Simulation summary

* NiAs-type NbS [P6₃/mmc, No. 194]: DFT-HSE06 DOS near EF (about ±0.2 eV) 0.546 states/eV per atom, average electron speed at the Fermi level 6.617 10⁵ m/s
* In5Ga2P5As2 [R3m], at 2 GPa: PET-OMat-S (machine-learned potential) lowest zone-center optical phonon frequency (negative if imaginary) 28.83 cm⁻¹